DFT results

Q: What does DFT-PBEsol give for tetragonal Sn2Si5C (P-42m, tetragonal) (remark: doubtful: the cell and its end members may not have kept one structure)?
A: The mixing energy relative to Sn3Si5 and Si5C3 in the P-43m structure is 222.0 meV atom⁻¹.